formula & space group & system & theory & energy relative to the unstrained cell [meV/atom] & mean in-plane stress, positive in tension [GPa] \\
\hline
Pb$_{2}$ZrTiO$_{6}$ & I4/m & ε$_{biax}$ = -1.5% in the (001) plane & MACE-MPA-0 (machine-learned potential) & 4.945 & -3.959 \\